First-principles data

With transition-state theory on optB88-vdW//r2SCAN+rVV10, we obtain for the reaction [C6H6N]* + Ru(tmm)(CO)3 → [C6H6N]Ru(tmm)(CO)2* + CO (Ru(tmm)(CO)3 = tricarbonyl(trimethylenemethane)ruthenium) at a full inhibitor layer of aniline (bound by aniline → C6H6N* + H*; 4.5 per nm²), less one molecule per cell, on clean TiSi<sub>2</sub>(001) with the C54 structure (1.57 nm² supercell, gas pressure 10 Pa) (remark: not checked against measurements; from a constrained structure, not a true saddle; the final products' energy is unknown; the slab has a lower form; with estimated vibrations) a log₁₀ of the net reaction rate per surface site (s⁻¹) at 150 °C, side reactions ignored of -32.3, a log₁₀ of the net reaction rate per surface site (s⁻¹) at 250 °C, side reactions ignored of -26.5 and a log₁₀ of the net reaction rate per surface site (s⁻¹) at 350 °C, side reactions ignored of -22.6.
With r2SCAN+rVV10, we obtain for a C atom (in C6H18N3Si; bonded to 3 H and N; C-N 1.47 Å; one of 5 alike) of reacted SiH(NMe2)3 (split into C6H18N3Si (on Rh) and H (on Rh)) on bare Rh(111) (coverage 1.01 per nm²) (remark: other products may be lower) a smallest bond length d(C–H) of 1.09 angstrom, a longest C-H bond distance of 1.10 angstrom and a vertical distance above the highest heavy atom of the adsorbate-free surface of 2.9 angstrom.
Calculations on an adlayer of acac on Sc/Si-terminated ScSi(010) (axes c < a < b) (1.16 nm² cell, acac: acetylacetonate) with rev-vdW-DF2 (remark: lies above a mixture of thinner and denser layers in rev-vdW-DF2) yield a work function at a coverage of 1.7 per nm² of 2.69 eV and an average Bader charge per adsorbate at a coverage of 1.7 nm⁻² of -0.86 e.
With r2SCAN+rVV10//rev-vdW-DF2, we obtain for the reaction SiHCl2* → SiCl2* + H* on Ru/Si-terminated CsCl-type RuSi(110) (remark: not checked against measurements) a reaction energy for separately adsorbed reactants and products of 0.21 eV.
Calculations on an As<sub>Si</sub> center in beta-trisilicon tetranitride (spin-polarized, total moment 0 μB at charge state -1 and 1 μB at charge state -2) with DD-r2SCAN + one-dimensional multiphonon theory with HSE06 coupling (remark: it has rearranged away from the named sites; one charge is never the lowest (negative U); the carrier changes its orbital on the way; from an extrapolated curve; depends on where the coupling is taken; such values missed their lab check badly, and real capture can be far faster) yield an electron-capture cross section of the -1 charge state at 300 K, direct multiphonon process of 3.5e-18 cm².
Calculations on the reaction CoH(PF3)* → Co(PF3)* + H* on Si-terminated CoSi2(111) with r2SCAN+rVV10//rev-vdW-DF2 (remark: the same calculation in rev-vdW-DF2 missed its lab check) yield a forward activation barrier from the adsorbed reactant of 0.18 eV.
Calculations on Pca21-phase ZrO<sub>2</sub> doped with 6.25% Y and 6.25% Ga (cation-site basis) and containing 3.12% compensating O vacancies (O-site basis) (fully relaxed, single Zr<sub>28</sub>Y<sub>2</sub>Ga<sub>2</sub>O<sub>62</sub> SQS) with DFT-PBEsol (remark: not checked against measurements) yield a bulk modulus (Voigt–Reuss–Hill average) of 197 GPa and a Hill-averaged shear modulus of 82 GPa.
With optB88-vdW//rev-vdW-DF2, we obtain for SiH<sub>2</sub>F on the Si-terminated (110) surface of Mo<sub>3</sub>Si (remark: the same calculation in rev-vdW-DF2 missed its lab check) a formation energy (gas-phase references: HF, SiH<sub>4</sub>, H<sub>2</sub>) of -2.21 eV.
Calculations on N substituting for S in an isolated 2H-WS<sub>2</sub> monolayer biaxially stretched by 4% with r2SCAN+rVV10+SOC (remark: such values missed their lab check) yield a (+/0) defect level above the top of the valence band of -0.16 eV, a (+/0) defect level below the bottom of the conduction band of 1.15 eV, a vacuum-aligned ε(+1/0) of -5.84 eV, a (0/-) defect level above the top of the valence band of 0.66 eV, a (0/-) defect level below the bottom of the conduction band of 0.32 eV and a vacuum-aligned ε(0/-1) of -5.01 eV.
Calculations on gaseous WH5 (name: tungsten pentahydride) with PBE0-D3(BJ)//ωB97X-D3(BJ) (remark: not checked against measurements) yield a vertical ionization energy of 8.76 eV, an adiabatic ionization energy (AIE) including structural rearrangement of the cation of 8.49 eV, a vertical electron affinity of 0.94 eV, an electron affinity (adiabatic) of 1.33 eV and a vertical photodetachment energy of the anion of 2.67 eV.
Calculations on the gas-phase reaction W(CO)5(NCMe) → W(CO)5 + MeCN (NCMe: acetonitrile) with a collision-limit estimate on r2SCAN-D4//PBE0-D3(BJ) (remark: not checked against measurements) yield an upper-bound log10 k(p→∞) at 200 °C, with k in s⁻¹ of 1.6, an upper-bound log10 k(p→∞) at 300 °C, with k in s⁻¹ of 4.5 and an upper-bound log10 k(p→∞) at 400 °C, with k in s⁻¹ of 6.6.
Calculations on a H<sub>i</sub>-F<sub>i</sub> pair in monoclinic zirconium(IV) oxide (space group P2<sub>1</sub>/c) (charge +1, spin 1/2, about C1 symmetry, nucleus: Zr with 7 O at 2.06 to 2.33 Å and 1 F at 2.25 Å, 2.23 Å from the atom with the most spin) with DD-PBE0 on HSE06 geometries (remark: the isotropic part lacks core polarization) yield an anisotropic component (A∥ − A<sub>iso</sub>)/2 of the ⁹¹Zr hyperfine tensor of -1.33 MHz.
With binary-encounter-Bethe (BEB) theory on Hartree-Fock orbitals with an ωB97M-V threshold, we obtain for gaseous TaCl3I (name: trichloroiodotantalum) (remark: not checked against measurements; Hartree-Fock's electronic state may differ from DFT's) a total cross section for ionization by electron impact at 8 eV of 0.0636 Å², a total cross section for ionization by electron impact at 10 eV of 0.317 Å², a total cross section for ionization by electron impact at 12 eV of 0.843 Å², a total cross section for ionization by electron impact at 15 eV of 2.79 Å², a total cross section for ionization by electron impact at 20 eV of 7.42 Å² and a total cross section for ionization by electron impact at 30 eV of 13.0 Å².
With HSE06 on r2SCAN+rVV10 geometries, we obtain for B3-type AlN with La at 25% cation-site occupancy (fully relaxed, single Al<sub>36</sub>La<sub>12</sub>N<sub>48</sub> SQS) (remark: not checked against measurements) an E − E<sub>wz</sub> of 159.7 meV per formula unit.
With DFT-HSE06, we obtain for a N<sub>i</sub>-Sn<sub>Si</sub> pair in diamond cubic elemental silicon (ground-state structure at each charge state q) a (+/0) defect level above the top of the valence band of 0.62 eV, a pressure derivative of the (+1/0) level position above the valence-band maximum of -6 meV/GPa and a shift per unit pressure of the (+1/0) trap depth measured from the conduction band edge, E<sub>C</sub> − E<sub>T</sub> of -12 meV/GPa.
With DFT-HSE06, we obtain for a Si dangling bond (backed by two N and one O) with added Cl near the interface of Si4O5N2 on Si(001) (at a depth of 4.1 Å in amorphous Si<sub>4</sub>O<sub>5</sub>N<sub>2</sub> from interface 1) (remark: one site in one model) an integrated spin density in charge state 0 of 0.00 Bohr magnetons, a Cl–Si bond length, the shortest bond of the Cl atom, in charge state 0 of 2.073 angstrom and an atomic charge of Cl in the intrinsic atomic orbital basis, charge state 0 of -0.30 e.
With r2SCAN on HSE06 geometries, we obtain for a Cl<sub>C</sub> center in diamond (carbon) (charge 0, spin 3/2, about C2v symmetry, nucleus: C with 4 C at 1.54 to 1.56 Å, 2.55 Å from the atom with the most spin, mean of 4 alike) (remark: the ground state is unsure; in a test radical the isotropic part was over 25% off the all-electron value) an isotropic ¹³C hyperfine coupling constant of 9.76 MHz and a b(¹³C) (where A∥ = a + 2b) of 0.48 MHz.
With DFT-HSE06, we obtain for an O vacancy in amorphous Ga-Zn oxide (Ga:Zn = 1:1) (162-atom sample no. 7, Fermi level at the conduction band minimum, against ½O2) (remark: a learned potential made the glass; not checked against measurements) a formation energy of the most stable site plus percolation barrier for migration, charge +2 of 5.10 eV.
Calculations on a Bi<sub>P</sub> center in zinc-blende indium monophosphide with DD-RSH-CAM yield a FWHM at 300 K of the luminescence from electron capture by a centre of charge +1 of 0.21 eV.
Calculations on a Vac<sub>Ga</sub> center in indium gallium zinc oxide (space group P2/m) (ordered cation arrangement, most stable geometry at each charge q) with DFT-r2SCAN (remark: not checked against measurements) yield a P<sub>min</sub> (q = -3, E<sub>F</sub> at VBM), lowest principal value of the elastic dipole tensor P<sub>ij</sub> (P > 0 for expansion) of -4.4 eV, an elastic dipole P<sub>mid</sub> (intermediate eigenvalue, positive for outward expansion of the crystal), charge -3, E<sub>F</sub> = VBM of 7.5 eV and an elastic dipole tensor, max. principal value (q = -3, E<sub>F</sub> at VBM, > 0 for expansion) of 13.0 eV.
With DFT-PBEsol, we obtain for monoclinic (P21/c) ZrO2 with Ce on 6.25% of the cation sites, with the dopants filling adjacent cation planes in turn, normal to the polar phase's b axis (stress-free, Zr30Ce2O64 cell) a mean static relative permittivity at constant strain of 21.5, a smallest principal static relative permittivity, strain-clamped of 17.8, an intermediate principal component of the static permittivity tensor (clamped) of 22.4 and a highest principal component of the static clamped-strain permittivity of 24.4.
With ωB97X-D3(BJ), we obtain for gaseous ZnMe⁻ (singlet, anion of: methylzinc) a zero-point energy of 0.883 eV, a lowest harmonic vibrational frequency of 356 cm⁻¹ and a largest harmonic wavenumber of 3049 cm⁻¹.
With DFT-r2SCAN, we obtain for a Ga atom (with a share of the trapped electrons; neighbours O at 1.86, 1.93 and 1.99 Å; nearest metal Zn at 2.39 Å; 4.5 Å from the defect) at an O vacancy holding one H (charge -1; as H on metal; the missing O was bonded to 1 Ga and 2 Zn; nearest metals Zn at 1.6 Å, Zn at 1.9 Å, Ga at 2.0 Å, Zn at 2.9 Å and Ga at 3.3 Å) in amorphous In-Ga-Zn oxide (In:Ga:Zn = 1:1:2) (remark: such values missed their lab check; a learned potential made the glass; it may ionize in a larger cell; metals trap two of the electrons, and in HSE06 such forms are almost never as stable as charge +1) a ⁷¹Ga C_Q of -27.8 MHz and a quadrupolar asymmetry parameter η<sub>Q</sub> of 0.32.
Calculations on the reaction Ru(dmbd)(CO)3 → Ru(CO)3* + dmbd* (Ru(dmbd)(CO)3 = tricarbonyl(2,3-dimethylbutadiene)ruthenium) at a full inhibitor layer of acetic acid (bound by AcOH → C2H3O2* + ½ H2; 5.6 per nm²) on TiN(100) (clean surface) (simulation cell cross-section 1.78 nm²) with r2SCAN+rVV10 (remark: not checked against measurements; from a constrained structure, not a true saddle; its electronic state is in doubt) yield a barrier height measured from the adsorbed state of 4.31 eV.
With rev-vdW-DF2//r2SCAN+rVV10, we obtain for the reaction O-H* + WCl5 → O-WCl4* + HCl at a full inhibitor layer of aniline (bound by aniline + OH* → C6H6N* + H2O; 4.5 per nm²) on amorphous Al<sub>2</sub>O<sub>3</sub> film surface with an areal OH density of 7.2/nm² (simulation cell cross-section 1.11 nm²) (remark: not checked against measurements; from a constrained structure, not a true saddle; one patch of a glass that a learned potential made; the slab has a lower form) an energy of the transition state with respect to the separated reactants of 2.70 eV, a barrier height measured from the adsorbed state of 3.12 eV and a ΔE‡ shift of the TS level by the inhibitor (inhibited − uninhibited, best site on each) of 3.91 eV.
With DFT-r2SCAN, we obtain for the Cu-F pair (Cu on Al's site and F off-centre on a vacant Al site) in Al (space group Fm-3m) (108-site supercell) a distance between the copper and fluorine atoms in the most energetically favorable arrangement found of 2.40 angstrom.
With PBE0-D3(BJ)/SMD//B3LYP-D4, we obtain for Si–O scission in Si(CH<sub>3</sub>)<sub>3</sub>-OSi(CH<sub>3</sub>)<sub>3</sub> by OH⁻(aq) (microsolvated by 3 extra waters, 1 mol/L etchant, associative route) (remark: this method missed its lab check; the change with temperature is unreliable) a log10 of the reaction rate per bond in 1/s from the Eyring equation at 80 °C with 1 M etchant of -2.9.
Calculations on the gas-phase ion-pair formation e⁻ + BCl3(NMe3) → BCl2(NMe3)⁺ + Cl⁻ + e⁻ with B2GP-PLYP-D3(BJ)//ωB97X-D3(BJ) (remark: not checked against measurements) yield an E<sub>th</sub> (thermochemical, 0 K) of 6.48 eV.
Calculations on the surface reaction AlH<sub>3</sub>I* → AlH<sub>2</sub>I* + H* on the Al-terminated γ-TiAl(110) surface with harmonic transition-state theory on r2SCAN+rVV10//rev-vdW-DF2 (remark: the same calculation in rev-vdW-DF2 missed its lab check on barriers; a bond is so stretched that an adsorbate may be little more than its pieces; the slab's lower magnetic state isn't used) yield a log10 of the forward rate constant in s⁻¹ at 200 °C of 12.2, a log10 of the forward rate constant in s⁻¹ at 300 °C of 12.4, a log10 of the forward rate constant in s⁻¹ at 400 °C of 12.5 and a lg(k<sub>rev</sub>/s⁻¹) at 300 °C, site-normalised, unit coverages of 9.7.
With r2SCAN+rVV10, we obtain for a rearranged form of bare β-Ga2O3(010), after adsorbing 5.1 HCl per nm² (1.37 nm² cell) (remark: a rebuilt layer, which a real surface needn't reach) a VBM of the upper half of the slab vs. vacuum of -7.96 eV and a vacuum-referenced CBM projected on the upper half of the slab of -4.03 eV.
Calculations on a Zn atom (bonded to 4 O at 1.89 to 2.07 Å) in amorphous In-Ga-Zn-O (In:Ga:Zn = 4:2:3) (defect-free, melt-quenched sample 2) with HSE06 on r2SCAN geometries (remark: such values missed their lab check; a learned potential made the glass) yield a C_Q (e²qQ/h) of ⁶⁷Zn of 26.0 MHz.
With DD-PBE0 on r2SCAN+rVV10 geometries, we obtain for Si-alloyed SrTiO<sub>3</sub> perovskite with 1 Si on the Ti sublattice per 4 formula units (P4/m structure at its equilibrium lattice parameters) (remark: not checked against measurements) a computed bandgap of 3.41 eV.